Calculated properties

Calculations on rhombohedral CuLaO3 with HSE yield a mean altermagnetic spin-splitting energy calculated with the HSE06 hybrid functional of 0.039 eV.

Calculations on triclinic Fe3Sr3N5 (space group P-1, triclinic) with a test of r²SCAN's magnetic order (no splitting calculated) (remark: not an altermagnet) yield a mean altermagnetic spin-splitting energy calculated with the HSE06 hybrid functional of 0.000 eV.